DFT results

At the DFT-r2SCAN level, diffusion of the pair of substitutional S and a vacancy on Al sites along the Σ3 (111)[1-10] symmetric tilt grain boundary in CsCl-type IrAl (remark: not checked against measurements) shows a segregation energy referenced to the identical defect in bulk IrAl (negative values favor segregation) of -0.06 eV.